CuC2N3 [Cmcm, no. 63], aluminum-on-carbon substitution (Al_C), 1 out of 12 by r²SCAN+D3(BJ) -> energy of substitution -0.18 eV
MgNiP [P63/mmc, no. 194], boron-on-phosphorus substitution (B_P), 1 out of 8 by PET-OMat-S (machine-learned potential) -> energy of substitution 2.04 eV
Cd3HgTe4 [I-42m, no. 121], antimony-on-tellurium substitution (Sb_Te), 1 out of 16 by LDA (remark: doubtful: it includes the strain energy of another functional's geometry) -> energy of substitution 1.34 eV
NaInGe [F-43m, no. 216], cadmium-on-sodium substitution (Cd_Na), 1 out of 8 by HSE06 (remark: doubtful: it includes the strain energy of another functional's geometry) -> energy of substitution 1.05 eV
GaAlNAs [P2221, no. 17], selenium-on-arsenic substitution (Se_As), 1 out of 8 by r²SCAN -> energy of substitution -0.75 eV
xifengite (Fe5Si3), palladium-on-iron substitution (Pd_Fe) (15-fold site), 1 out of 20 by LDA (remark: doubtful: it includes the strain energy of another functional's geometry) -> energy of substitution -0.05 eV
In4NP3 [Amm2, no. 38], ruthenium-on-indium substitution (Ru_In) (next to 4 P), 1 out of 16 by r²SCAN -> energy of substitution 0.43 eV
MgAl2O4 [I41/amd], H substituting for O, 1 in 16 by MACE-MPA-0 (machine-learned potential) -> energy of substitution 6.45 eV
zinc-blende AlAs [F-43m, no. 216], copper-on-aluminum substitution (Cu_Al), 1 out of 16 by MACE-MPA-0 (machine-learned potential) -> energy of substitution 1.85 eV
BiInSb6Te12 [P1], Cd substituting for Sb (site 4 of 6), 1 in 12 by r²SCAN+rVV10+SOC (remark: doubtful: it includes the strain energy of another functional's geometry) -> energy of substitution -0.34 eV
Ag2Zn2Sn [P4/mbm, no. 127], gold-on-zinc substitution (Au_Zn), 1 out of 12 by HSE06 (remark: doubtful) -> energy of substitution -0.52 eV
Ca4O3F2 [C2/m, no. 12], chlorine-on-oxygen substitution (Cl_O) (6-fold site), 1 out of 9 by r²SCAN (remark: doubtful: two programs disagree under PBEsol) -> energy of substitution 3.53 eV
Cs3YF6 [P-1, no. 2], selenium-on-fluorine substitution (Se_F) (site 1 of 3), 1 out of 18 by LDA (remark: doubtful: it includes the strain energy of another functional's geometry) -> energy of substitution 5.67 eV
chalcopyrite-type ZnGeP2, nickel-on-zinc substitution (Ni_Zn), 1 out of 8 by PBEsol (remark: doubtful) -> energy of substitution 0.50 eV
Y2Ni4GeSb3 [P-4m2], As substituting for Sb (4-fold site), 1 in 12 by r²SCAN+SOC (remark: doubtful: it includes the strain energy of another functional's geometry) -> energy of substitution -0.75 eV
Fr2ScInBr6 [Fm-3m, no. 225], lead-on-indium substitution (Pb_In), 1 out of 4 by r²SCAN (remark: doubtful) -> energy of substitution 1.20 eV
Cu4O3 [I41/amd], As substituting for O (site 1 of 2), 1 in 12 by PBEsol (remark: doubtful: it relaxed to a cell whose proportions differ from the given one's by over 8%) -> energy of substitution 3.25 eV
Pt2Si3 [P63/mmc, no. 194], cadmium-on-platinum substitution (Cd_Pt), 1 out of 12 by OFR2 (remark: doubtful: it includes the strain energy of another functional's geometry) -> energy of substitution 3.15 eV
Ga3Al3P5Sb [Cm], Ge substituting for Al (site 1 of 3), 1 in 9 by HSE06 (remark: doubtful: it includes the strain energy of another functional's geometry) -> energy of substitution 2.41 eV
YRu2CP [C2/c, no. 15], calcium-on-yttrium substitution (Ca_Y), 1 out of 6 by SevenNet-0 (machine-learned potential) -> energy of substitution 0.94 eV
Sr2Zn4AlSn3 [P-4m2, no. 115], yttrium-on-strontium substitution (Y_Sr), 1 out of 8 by PBEsol -> energy of substitution 0.36 eV
Pb3SnSe4 [Pmn21, no. 31], antimony-on-lead substitution (Sb_Pb) (site 1 of 2), 1 out of 12 by HSE06 (remark: doubtful) -> energy of substitution 1.60 eV
chalcopyrite CuGaS2 [I-42d], Te substituting for S, 1 in 16 by HSE06 (remark: doubtful: it includes the strain energy of another functional's geometry) -> energy of substitution 1.09 eV
Ti2TaAl9 [P-1], Cd substituting for Al (site 3 of 4), 1 in 18 by PET-MAD-S 1.6 (machine-learned potential) -> energy of substitution 1.39 eV